First-principles data

When Sn2GeSiO8 (Pmmm) (-0.8% uniaxial strain along [100]) is calculated with vdW-DF-C09, the orientationally averaged effective hole mass (harmonic average) is 1.618 m_e.